First-principles data

Calculations on the reaction AlH(CH3)2* → AlH(CH3)* + CH3* on Al-terminated γ-TiAl(110) precovered with 4.4 N(CH3)2 per nm² (1.37 nm² of surface per periodic cell) with optB88-vdW//rev-vdW-DF2 (remark: the same calculation in rev-vdW-DF2 missed its lab check on clean surfaces' barriers; the layer rearranges into a higher form than its reference, and a lower one may exist; an adsorbed state may be short-lived; only an estimate, as no saddle converged; further bonds break past the saddle) yield an activation barrier relative to the adsorbed reactant of 0.64 eV.

Calculations on the reaction HfCp2Cl* → HfCp2* + Cl* on Hf/N-terminated HfN(100) with rev-vdW-DF2 (remark: this method missed its lab check) yield an activation barrier relative to the adsorbed reactant of 0.55 eV.

With rev-vdW-DF2, we obtain for the reaction Ir(C2H4)2(Cp)* → Ir(cyclo[CCHCHCHCH])(C2H4)2* + H* on Ir(211) (remark: this method missed its lab check; an adsorbate's ring lies on the surface, and has nearly left its metal; the barrier may be far too high, as the path may not begin at the reactant's lowest pose; it probably has a faster way to split) an activation barrier relative to the adsorbed reactant of 1.10 eV.

Calculations on the reaction SiH3N(CH3)2* → N(CH3)2* + SiH3* on Si-terminated Mo3Si(110) precovered with 3.7 PF3 per nm² (1.35 nm² of surface per periodic cell) with optB88-vdW//rev-vdW-DF2 (remark: the same calculation in rev-vdW-DF2 missed its lab check on clean surfaces' barriers; the layer rearranges into a higher form than its reference, and a lower one may exist) yield an activation barrier relative to the adsorbed reactant of 1.29 eV.

Calculations on BH3* → BH2* + H* on Ru(10-15) with 2.4 Me-amd per nm² (1.69 nm² cell, Me-amd: N,N'-dimethylacetamidinate) with rev-vdW-DF2 (remark: this method missed its lab check on clean surfaces' barriers) yield an activation barrier relative to the adsorbed reactant of 0.07 eV and an activation energy of the reverse reaction from the separately adsorbed products of 0.40 eV.

Calculations on the reaction RhF5* → RhF4* + F* on Si-terminated MnP-type RhSi(011) (axes b < a < c) precovered with 7.6 F per nm² (1.58 nm² of surface per periodic cell) with r2SCAN+rVV10//rev-vdW-DF2 (remark: the same calculation in rev-vdW-DF2 missed its lab check on clean surfaces' barriers; the surface itself rearranges; the layer rearranges into a higher form than its reference, and a lower one may exist; an adsorbed state may be short-lived; the search may have missed a lower arrangement of the layer) yield an activation barrier relative to the adsorbed reactant of 0.19 eV.

With RPBE//rev-vdW-DF2, we obtain for dissociation of Al(N(CH3)2)3* into Al(N(CH3)2)2* and N(CH3)2* on Al-terminated NiAl(100) an activation barrier relative to the adsorbed reactant of 0.54 eV and a transition-state energy referenced to the vapor-phase reactant of -1.18 eV.

Calculations on the reaction Rh(hfac)(CO)2* → Rh(CF3C(O)CC(CF3)O)(CO)2* + H* on Rh(111) precovered with 7.6 H per nm² (1.57 nm² cell, hfac: hexafluoroacetylacetonate) with optB88-vdW//rev-vdW-DF2 (remark: the same calculation in rev-vdW-DF2 missed its lab check on clean surfaces' barriers) yield an activation barrier relative to the adsorbed reactant of 1.48 eV, a transition-state energy referenced to the vapor-phase reactant of -1.61 eV and an E_TS(covered) − E_TS(clean), both relative to the gas phase of 0.31 eV.

Calculations on the reaction Mo((CH3)3CN)2(N(CH3)2)2* → Mo(CH3C(CH2)(CH3)N)((CH3)3CN)(N(CH3)2)2* + H* on Si-terminated tetragonal MoSi2(112) precovered with 1.8 (CH3)3CN per nm² (1.65 nm² of surface per periodic cell) with rev-vdW-DF2 (remark: this method missed its lab check on clean surfaces' barriers; the surface itself rearranges) yield an activation barrier relative to the adsorbed reactant of 2.04 eV and a transition-state energy referenced to the vapor-phase reactant of 0.54 eV.

With RPBE//rev-vdW-DF2, we obtain for Al(CH3)2ClI* → Al(CH3)2Cl* + I* on Al/Cu-terminated θ-CuAl2(101) an activation barrier relative to the adsorbed reactant of 0.26 eV.

Calculations on the CoCl2* → CoCl* + Cl* step on Si-terminated CoSi2(111) at a N(CH3)2 precoverage of 3.6 nm⁻² (1.12 nm² of surface per periodic cell) with r2SCAN+rVV10//rev-vdW-DF2 (remark: the same calculation in rev-vdW-DF2 missed its lab check on clean surfaces' barriers; the layer rearranges into a higher form than its reference, and a lower one may exist) yield an activation barrier relative to the adsorbed reactant of 0.56 eV, an activation energy of the reverse reaction from the separately adsorbed products of 1.22 eV, a transition-state energy referenced to the vapor-phase reactant of -2.26 eV and an E_TS(covered) − E_TS(clean), both relative to the gas phase of 0.42 eV.

With RPBE//rev-vdW-DF2, we obtain for the reaction ScCp2Cl* → Sc(cyclo[CCHCHCHCH])CpCl* + H* on Al/Sc-terminated Al3Sc(111) precovered with 2.5 (Cp) per nm² (2.03 nm² cell) (remark: an adsorbed state may be short-lived; the surface itself rearranges) an activation barrier relative to the adsorbed reactant of 2.15 eV.

Calculations on the decomposition of adsorbed CH3 to adsorbed CH2 and adsorbed H on silicon-terminated NbSi2(10-12) with 11.7 preadsorbed silicon atoms per square nanometer (1.53 nm² of surface per periodic cell) with r2SCAN+rVV10//rev-vdW-DF2 (remark: the same calculation in rev-vdW-DF2 missed its lab check on clean surfaces' barriers; the layer has a lower arrangement that the search missed) yield an activation barrier relative to the adsorbed reactant of 1.89 eV, an activation energy of the reverse reaction from the separately adsorbed products of 2.11 eV and an E_TS(covered) − E_TS(clean), both relative to the gas phase of 0.56 eV.

With rev-vdW-DF2, we obtain for the surface reaction cyclo[CH2CH2CH2CHCH]* -> cyclo[CH2CH2CHCHCH]* + H* on the (110) face of D0₂₃ ZrAl3, Al-terminated (remark: this method missed its lab check) an activation barrier relative to the adsorbed reactant of 1.05 eV and a transition-state energy referenced to the vapor-phase reactant of 0.07 eV.

With optB88-vdW//rev-vdW-DF2, we obtain for the reaction Ni(CH2CHCH2)(Cp)* → Ni(CH2CHCH)(Cp)* + H* on Si-terminated NiSi2(111) precovered with 7.8 Cl per nm² (1.15 nm² of surface per periodic cell) (remark: the same calculation in rev-vdW-DF2 missed its lab check on clean surfaces' barriers; the surface itself rearranges; the layer rearranges into a higher form than its reference, and a lower one may exist) an activation barrier relative to the adsorbed reactant of 2.31 eV and a transition-state energy referenced to the vapor-phase reactant of 1.46 eV.

With RPBE//rev-vdW-DF2, we obtain for the reaction Al(C2H5)3* → Al(C2H5)2* + C2H5* on Al/Rh-terminated RhAl(110) precovered with 3.0 PF3 per nm² (1.01 nm² of surface per periodic cell) (remark: a bond is so stretched that an adsorbate may be little more than its pieces; the layer rearranges into a higher form than its reference, and a lower one may exist; an adsorbed state may be short-lived; it may split as it lands; the reactant is unbound in this method, so this means little) an activation barrier relative to the adsorbed reactant of 0.28 eV.